Simulation summary

compound	space group	case	functional	remark	result
tetragonal WSi<sub>2</sub>	I4/mmm	randomly placed interstitial O atoms, 12.2 defects per 100 lattice sites	PBEsol	-	typical d<sub>NN</sub>(O–O) 2.96 Å; typical nearest-neighbor distance from O to W 2.10 Å; typical nearest-neighbor distance from O to Si 1.78 Å; typical d<sub>NN</sub>(W–W) 3.09 Å; typical nearest-neighbor distance from W to Si 2.51 Å; typical d<sub>NN</sub>(Si–Si) 2.55 Å
cubic Si	Fd-3m	interstitial K at the extrinsic stacking fault on (111), defect charge of +1	r2SCAN (VASP)	not checked against measurements	E<sub>seg</sub> at the lowest-energy site in or beside the fault (negative means bound) -1.603 eV
Sc(NH<sub>2</sub>)<sub>3</sub>⁺ → NH<sub>2</sub>⁺ + Sc(NH<sub>2</sub>)<sub>2</sub> (gas phase)	-	-	ωB97M-V//ωB97X-D3(BJ)	not checked against measurements	D(0 K) 7.11 eV
amorphous InGaZnO4 of low density (4.75 g/cm³)	-	O atom (bonded to 2 In and 2 Zn; 3.26 Å from the defect) at interstitial H (charge +1; as a hydroxyl; nearest metals Zn at 2.4 Å, In at 2.5 Å, Zn at 2.8 Å, Zn at 2.9 Å and Ga at 3.2 Å)	HSE06 on r2SCAN geometries	such values missed their lab check; a learned potential made the glass; includes a lasting rearrangement of the glass	¹⁷O quadrupole coupling constant (C_Q) -2.75 MHz
monoclinic ordered Sc<sub>0.125</sub>Al<sub>0.875</sub>N	Cm	scandium-site rhenium (ReSc), ordered alloy	HSE06	-	lowest stable charge state -2 e
4H-SiC	P63mc	vacancy of Si, 4H polytype, charge -2, spin 1, on the quasi-cubic site of Si, about Cs symmetry, nucleus: Si with 4 C at 1.82 to 1.90 Å, 4.89 Å from the atom with the most spin, mean of 2 alike	r2SCAN on HSE06 geometries	not fully relaxed	∫(ρ↑ − ρ↓) dV over the atom's Voronoi cell 0.005 electrons
V_W–H_ad complex (V = vanadium) in free-standing ML 2H-WS<sub>2</sub>	-	-	r2SCAN+rVV10 + SOC	the same atoms are lower as another defect; such values missed their lab check	(0/−1) level relative to the valence band maximum 1.57 eV; (0/−1) level's depth below the conduction band minimum 0.15 eV; CTL (0/-1) w.r.t. vacuum -4.16 eV
(001)-oriented SrIrO<sub>3</sub>/P4mm-PbTiO<sub>3</sub>/SrIrO<sub>3</sub> heterostructure with SrO-terminated electrodes under short-circuit boundary conditions	-	17 cation layers, TiO<sub>2</sub>-terminated, cubic perovskite SrIrO<sub>3</sub> strained to match the film, abrupt interfaces, single domain	PBEsol with a finer k-mesh on r2SCAN+rVV10 geometries	the same calculation in HSE06 missed its lab check; carriers spilled into the film in r2SCAN+rVV10, so barriers and fields reflect a pinned band edge, not the interface	electron Schottky barrier height with polarization pointing away from the interface 1.08 eV; electron injection barrier at the electrode to which the polarization points -0.12 eV; φ<sub>Bp</sub> at the interface where P points from the electrode into the film 0.52 eV; hole barrier height for polarization directed toward the interface 1.73 eV
fluorinated β-Ga2O3(010), with 11.6 F per nm²	-	reaction Ga* + F* + SiH4(g) → GaH* + SiH3F(g) at a top Ga atom (originally bonded to 3 F and 2 O), 1.37 nm² cell	ωB97M-V//r2SCAN+rVV10	not checked against measurements; a state may be metastable; the surface is metastable, as it has a lower form	reaction energy of ligand uptake -0.29 eV
Lu,Ta-codoped polar orthorhombic Hf<sub>0.5</sub>Zr<sub>0.5</sub>O<sub>2</sub> (Pca2₁) with 3.12% Lu and 3.12% Ta on the cation sites	-	zero stress, single Hf<sub>15</sub>Zr<sub>15</sub>LuTaO<sub>64</sub> SQS, lowest-energy unconstrained switching path found, 32 f.u. reversed	r2SCAN+rVV10	-	volume per cation at the transition state 33.49 Å³; calculated bandgap energy (at the transition state) 4.39 eV
gaseous FeCpCl(CO)	-	name: carbonylchloro(cyclopentadienyl)iron	ωB97M-V//ωB97X-D3(BJ)	a ground state's spin is unsure	proportion of Fe 3d character in the vertically ionised molecular orbital 80 %; proportion of Cl 3p character in the vertically ionised molecular orbital 12 %; hole-orbital RMS radius (vertical ionisation) 1.3 Å
a-SiO<sub>2</sub> with an OH site density of 4.1 sites/nm²	-	reaction O-H* + Ru(dmbd)(CO)3 → O-Ru(CO)3(dmbd·H)* (Ru(dmbd)(CO)3 = tricarbonyl(2,3-dimethylbutadiene)ruthenium) at a full inhibitor layer of acetic acid (bound by AcOH + OH* → C2H3O2* + H2O; 3.4 per nm²), A = 1.45 nm², P = 10 Pa	transition-state theory on HSE06-D3(BJ)//r2SCAN+rVV10	not checked against measurements; one patch of a glass that a learned potential made; the slab has a lower form; with estimated vibrations	log10 of the forward rate constant from the adsorbed state (s⁻¹) at 250 °C -13.6
H<sub>3</sub>PO<sub>4</sub>-induced splitting of WO<sub>2</sub>(OH)-OWO<sub>2</sub>OH (WO<sub>3</sub> model cluster) at its W–O bond under aqueous conditions	-	extra explicit waters: 3, etchant: 1 M, path: new group binds to the metal first	PBE0-D3(BJ)/SMD//B3LYP-D4	this method missed its lab check; the change with temperature is unreliable; rough, as its top isn't a saddle; the metal has fewer neighbors than in many solids, so may react far more easily than its film; the metal may hold too few waters; ωB97M-V's barriers on metals are below measured ones; forms with a further bridge, which can be much lower, were left out	common logarithm of the transition-state theory (TST) rate per bond per second in 1 molar etchant at 80 °C 9.3; common logarithm of the transition-state theory (TST) rate per bond per second in 1 molar etchant at 160 °C 9.5
monoclinic WO<sub>3</sub>	P2<sub>1</sub>/c	fluorine interstitial (F<sub>i</sub>)	r2SCAN	the guest may have taken a host atom's site	net atomic charge of F from Bader analysis, defect charge state +3 -0.72 e
aqueous cleavage of the Si-B bond of Si(OH)3-BH3⁻ (a cluster model of boron-doped silicon) by HF	-	3 extra explicit H2O, [etchant] = 1 M, direct route, no adduct	LC-ωPBE-D3(BJ)/SMD//B3LYP-D4	this method missed its lab check	activation free energy at 25 °C (largest rise from the reactants or any earlier minimum) 75.2 kJ/mol; common logarithm of the transition-state theory (TST) rate per bond per second in 1 molar etchant at 25 °C -0.4
2H-WSe<sub>2</sub>	P6<sub>3</sub>/mmc	defect pair of a selenium vacancy and selenium-site nitrogen (VSe–NSe), 2H polytype, at the measured lattice, charge +1, atom: N with 3 W at 1.95 Å, part of the defect	r2SCAN	-	N Bader charge q (ground state) -1.39 e
gaseous SiCpMe3⁺	-	doublet, cation of: (cyclopentadienyl)trimethylsilane	ωB97X-D3(BJ)	-	Hirshfeld charge on Si 0.43 e; q<sub>Hirshfeld</sub>(Cp) 0.64 e; Hirshfeld charge on each CH3 ligand -0.02 e; integrated spin density on the Si atom (Hirshfeld partitioning) 0.01; Hirshfeld α − β electron population of the cyclopentadienyl ligand 0.97; Hirshfeld spin population on each methyl ligand 0
hexagonal NbSi<sub>2</sub>(10-10) surface	P6<sub>4</sub>22	outer planes as cut: Si/Nb2/Si/Si2 at depths of 0.0/0.8/1.5/2.2 Å	rev-vdW-DF2	not checked against measurements	surface energy (at mid-range chemical potentials) 2.73 J m⁻²; surface energy (Si-poor limit) 2.64 J m⁻²; surface energy (Si-rich limit) 2.82 J m⁻²
orthorhombic Sc<sub>3</sub>Ni<sub>4</sub>Ge<sub>4</sub>	Immm	structure optimized with r2SCAN, axes chosen so that c > b > a	LAK	-	ballistic conductance per unit area across the (001) plane 0.282 ×10¹⁵ S/m²; ballistic conductance per unit area across the (100) plane 0.377 ×10¹⁵ S/m²; ballistic conductance per unit area across the (010) plane 0.240 ×10¹⁵ S/m²; ballistic conductance per unit area across the (110) plane 0.349 ×10¹⁵ S/m²; ballistic conductance per unit area across the (101) plane 0.370 ×10¹⁵ S/m²; ballistic conductance per unit area across the (011) plane 0.255 ×10¹⁵ S/m²
BCl3 adsorbed on bare Ge(100), with buckled dimers (p(2×2))	-	coverage 0.78 per nm², reacted: split into BCl2 (on Ge) and Cl (on Ge), 1 B-Cl bond opened	ωB97M-V//r2SCAN+rVV10	the same calculation in r2SCAN+rVV10 missed its lab check; other products may be lower	reactive adsorption energy from the gas (negative if exothermic) -1.61 eV
bare Mo(110)	-	etch step HF(g) → F (on 3 Mo) + H (on 3 Mo) (HF breaking its H-F bond), 1.12 nm² cell	r2SCAN+rVV10	not checked against measurements	ΔE<sub>ads</sub> before reaction (negative if bound) -0.41 eV; reaction energy ΔE<sub>r</sub> from the isolated reactants to the product -2.27 eV
sodium–indium neutral-atom pair in isolation	-	lowest-energy electronic solution found, head-on encounter, energy as E<sub>CM</sub>	scalar-relativistic ωB97M-V	not checked against measurements	minimum interatomic separation R<sub>min</sub> in a collision at 1 eV 2.195 Å; minimum interatomic separation R<sub>min</sub> in a collision at 3 eV 1.926 Å; minimum interatomic separation R<sub>min</sub> in a collision at 10 eV 1.561 Å; minimum interatomic separation R<sub>min</sub> in a collision at 30 eV 1.269 Å; minimum interatomic separation R<sub>min</sub> in a collision at 100 eV 0.994 Å; minimum interatomic separation R<sub>min</sub> in a collision at 300 eV 0.742 Å
adsorbed H atom on the bare (110) surface of niobium	-	0.81 adsorbates per nm²	rev-vdW-DF2	-	minimum H-Nb distance between adsorbate H and surface Nb 2.04 Å
electron-attachment-induced NH<sub>2</sub> loss from gas-phase InH(NH<sub>2</sub>) giving InH⁻	-	-	ωB97M-V//ωB97X-D3(BJ)	not checked against measurements	thermodynamic threshold (T = 0 K) 1.39 eV
adsorbate-free Cu(111)	-	C atom (in CO; bonded to O, and to 3 Cu of the surface) of reacted tricarbonyl(1,3-cyclohexadiene)ruthenium (split into C8H8O2Ru (on Cu) and CO (on Cu)), adsorbate coverage of 1.14 per nm²	RPBE ΔSCF on r2SCAN+rVV10 geometries	not checked against measurements; other products may be lower	core-level C 1s binding-energy shift (relative to C bonded to O and Ru in gaseous Ru(chd)(CO)3, after adding the adsorbate-free surface's work function) -2.57 eV
InP:Ge (F-43m, N_Ge = 6.1×10²⁰ cm⁻³, 3.12% of P sites)	-	periodically arranged neutral impurities, cell dimensions from r2SCAN+rVV10 for the undoped crystal, no spin-orbit interaction	LAK on r2SCAN geometries	not checked against measurements	Fermi level depth below the valence band maximum (undoped host, rigid-band approximation, same hole concentration) 0.166 eV; D(E<sub>F</sub>) for rigid bands of the pure host at matched hole density 5.7e+21 per eV per cm³
aluminum–lead neutral-atom pair in isolation	-	lowest electronic state identified	scalar-relativistic r2SCAN	-	energy of the HOMO with the atoms 0.25 Å apart -3.60 eV; energy of the HOMO with the atoms 0.3 Å apart -3.20 eV; energy of the HOMO with the atoms 0.35 Å apart -2.54 eV; energy of the HOMO with the atoms 0.4 Å apart -2.23 eV; energy of the HOMO with the atoms 0.45 Å apart -2.14 eV; energy of the HOMO with the atoms 0.5 Å apart -2.11 eV
the gas-phase dissociative electron attachment e⁻ + CpH → C5H5 (SMILES [C]1=CCC=C1) + H⁻	-	parent molecule: cyclopentadiene	PBE0-D3(BJ)//ωB97X-D3(BJ)	not checked against measurements	thermodynamic threshold (T = 0 K) 4.21 eV
splitting of an adsorbed C<sub>2</sub>H<sub>4</sub> molecule into 2 CH<sub>2</sub> adspecies on W(110)	-	-	optB88-vdW//rev-vdW-DF2	the same calculation in rev-vdW-DF2 missed its lab check	transition-state energy relative to the adsorbed reactant 0.82 eV; transition-state energy relative to the gas-phase reactant -0.89 eV
hexagonal HfCo<sub>6</sub>Ge<sub>6</sub>	P6/mmm	cell and coordinates from the r²SCAN meta-GGA	LAK	-	average carrier speed at the Fermi level 3.81 ×10⁵ m/s
reaction of adsorbed Si<sub>3</sub>H<sub>8</sub> with adsorbed Br to form adsorbed SiH<sub>3</sub>SiH<sub>2</sub>SiH<sub>2</sub> and HBr on the Si-terminated (210) surface of TiSi (lattice constants b < c < a)	-	-	harmonic transition-state theory on rev-vdW-DF2	this method missed its lab check on barriers; an adsorbate has partly split; a lower path, on which other bonds change too, may exist	log10 of the forward rate constant in site⁻¹ s⁻¹ at 200 °C and unit coverages -2.1; log10 of the forward rate constant in site⁻¹ s⁻¹ at 300 °C and unit coverages 0.6; log10 of the forward rate constant in site⁻¹ s⁻¹ at 400 °C and unit coverages 2.5; log10 k<sub>b</sub> (s⁻¹ per site, unit coverages) at 300 °C 8.4
amorphous indium gallium zinc oxide with an atomic ratio of In:Ga:Zn = 1:1:4	-	Zn atom (bonded to 4 O; 3.43 Å from the defect) at an O vacancy (charge +2; the missing O was bonded to 2 In and 2 Zn; nearest metals Zn at 2.4 Å, In at 2.4 Å, In at 2.4 Å, Zn at 2.9 Å and Zn at 3.4 Å)	r2SCAN	not checked against measurements; a learned potential made the glass; without the cell's charged background, about 0.2 eV higher per unit of positive charge; with the core hole its sign may differ	Zn 1s binding energy shift without final-state effects, relative to the Zn average in the defect-free film -0.45 eV; defect-induced initial-state shift in the Zn 1s binding energy of the same atom 0.02 eV